Simulation summary

Formula	Space group	Functional	Result
GdOs$_{2}$B$_{2}$	Fddd	DFT (r2SCAN)	11 component of the elastic stiffness tensor in Voigt notation 303 GPa; 12 component of the elastic stiffness tensor in Voigt notation 160 GPa; 13 component of the elastic stiffness tensor in Voigt notation 201 GPa; 22 component of the elastic stiffness tensor in Voigt notation 368 GPa; 23 component of the elastic stiffness tensor in Voigt notation 116 GPa; 33 component of the elastic stiffness tensor in Voigt notation 271 GPa
iron distannide	C2/m	DFT (r2SCAN)	11 component of the elastic stiffness tensor in Voigt notation 78.7 GPa; 12 component of the elastic stiffness tensor in Voigt notation 26.5 GPa; 13 component of the elastic stiffness tensor in Voigt notation 43.6 GPa; 22 component of the elastic stiffness tensor in Voigt notation 88.5 GPa; 23 component of the elastic stiffness tensor in Voigt notation 53.4 GPa; 33 component of the elastic stiffness tensor in Voigt notation 140 GPa
TiV2B4	Immm	DFT (r2SCAN)	44 component of the elastic stiffness tensor in Voigt notation 237 GPa; 55 component of the elastic stiffness tensor in Voigt notation 243 GPa; 66 component of the elastic stiffness tensor in Voigt notation 288 GPa
Ag$_{3}$In$_{8}$Ga	Pm$\bar{3}$m	DFT (r2SCAN)	11 component of the elastic stiffness tensor in Voigt notation 68.4 GPa; 12 component of the elastic stiffness tensor in Voigt notation 44.7 GPa; 44 component of the elastic stiffness tensor in Voigt notation 16.9 GPa
Sc$_{2}$ZnAs	Amm2	DFT (r2SCAN)	11 component of the elastic stiffness tensor in Voigt notation 173 GPa; 12 component of the elastic stiffness tensor in Voigt notation 76.2 GPa; 13 component of the elastic stiffness tensor in Voigt notation 35.1 GPa; 22 component of the elastic stiffness tensor in Voigt notation 135 GPa; 23 component of the elastic stiffness tensor in Voigt notation 53.3 GPa; 33 component of the elastic stiffness tensor in Voigt notation 192 GPa
Cu$_{6}$Zn$_{3}$Sn$_{3}$Se$_{4}$S$_{8}$	Cm	DFT (r2SCAN)	46 component of the elastic stiffness tensor in Voigt notation 0.0 GPa
Co$_{3}$PdSb$_{8}$	P2/m	DFT (r2SCAN)	11 component of the elastic stiffness tensor in Voigt notation 155 GPa; 12 component of the elastic stiffness tensor in Voigt notation 111 GPa; 13 component of the elastic stiffness tensor in Voigt notation 57.9 GPa; 22 component of the elastic stiffness tensor in Voigt notation 122 GPa; 23 component of the elastic stiffness tensor in Voigt notation 45.5 GPa; 33 component of the elastic stiffness tensor in Voigt notation 238 GPa
Zn$_{4}$InAs$_{3}$	R$\bar{3}$m	DFT (r2SCAN)	11 component of the elastic stiffness tensor in Voigt notation 103 GPa; 12 component of the elastic stiffness tensor in Voigt notation 36.0 GPa; 13 component of the elastic stiffness tensor in Voigt notation 20.3 GPa; 33 component of the elastic stiffness tensor in Voigt notation 54.8 GPa; 44 component of the elastic stiffness tensor in Voigt notation 15.5 GPa; 14 component of the elastic stiffness tensor in Voigt notation 6.6 GPa
Sc2FeAlC	P4/mmm	DFT (r2SCAN)	11 component of the elastic stiffness tensor in Voigt notation 251 GPa; 12 component of the elastic stiffness tensor in Voigt notation 17.2 GPa; 13 component of the elastic stiffness tensor in Voigt notation 53.3 GPa; 33 component of the elastic stiffness tensor in Voigt notation 270 GPa; 44 component of the elastic stiffness tensor in Voigt notation 82.0 GPa; 66 component of the elastic stiffness tensor in Voigt notation 39.8 GPa
YbPdIn2	Cmcm	DFT (r2SCAN)	11 component of the elastic stiffness tensor in Voigt notation 112 GPa; 12 component of the elastic stiffness tensor in Voigt notation 56.2 GPa; 13 component of the elastic stiffness tensor in Voigt notation 71.3 GPa; 22 component of the elastic stiffness tensor in Voigt notation 105 GPa; 23 component of the elastic stiffness tensor in Voigt notation 54.2 GPa; 33 component of the elastic stiffness tensor in Voigt notation 97.1 GPa
BaRhSn	P2$_{1}$3	DFT (r2SCAN)	11 component of the elastic stiffness tensor in Voigt notation 62.4 GPa; 12 component of the elastic stiffness tensor in Voigt notation 43.8 GPa; 44 component of the elastic stiffness tensor in Voigt notation 8.0 GPa
SrNiTi(PO$_{4}$)$_{3}$	R3	r²SCAN+U	11 component of the elastic stiffness tensor in Voigt notation 93.0 GPa; 12 component of the elastic stiffness tensor in Voigt notation -5.6 GPa; 13 component of the elastic stiffness tensor in Voigt notation 44.3 GPa; 33 component of the elastic stiffness tensor in Voigt notation 191 GPa; 44 component of the elastic stiffness tensor in Voigt notation 60.2 GPa; 14 component of the elastic stiffness tensor in Voigt notation -9.4 GPa
LaRhAs	P$\bar{6}$m2	DFT (r2SCAN)	11 component of the elastic stiffness tensor in Voigt notation 176 GPa; 12 component of the elastic stiffness tensor in Voigt notation 133 GPa; 13 component of the elastic stiffness tensor in Voigt notation 66.0 GPa; 33 component of the elastic stiffness tensor in Voigt notation 133 GPa; 44 component of the elastic stiffness tensor in Voigt notation 31.3 GPa
Mg$_{2}$Pt$_{3}$Ge	R$\bar{3}$m	DFT (r2SCAN)	11 component of the elastic stiffness tensor in Voigt notation 272 GPa; 12 component of the elastic stiffness tensor in Voigt notation 97.4 GPa; 13 component of the elastic stiffness tensor in Voigt notation 96.7 GPa; 33 component of the elastic stiffness tensor in Voigt notation 297 GPa; 44 component of the elastic stiffness tensor in Voigt notation 41.9 GPa; 14 component of the elastic stiffness tensor in Voigt notation 12.1 GPa
ScPSe$_{4}$	P$\bar{1}$	r²SCAN+rVV10	11 component of the elastic stiffness tensor in Voigt notation 80.3 GPa; 12 component of the elastic stiffness tensor in Voigt notation 8.8 GPa; 13 component of the elastic stiffness tensor in Voigt notation 12.4 GPa; 22 component of the elastic stiffness tensor in Voigt notation 65.0 GPa; 23 component of the elastic stiffness tensor in Voigt notation 7.1 GPa; 33 component of the elastic stiffness tensor in Voigt notation 27.3 GPa
BaSr$_{2}$Si$_{3}$O$_{9}$	P$\bar{1}$	DFT (r2SCAN)	45 component of the elastic stiffness tensor in Voigt notation -0.6 GPa; 46 component of the elastic stiffness tensor in Voigt notation -5.7 GPa; 56 component of the elastic stiffness tensor in Voigt notation -3.5 GPa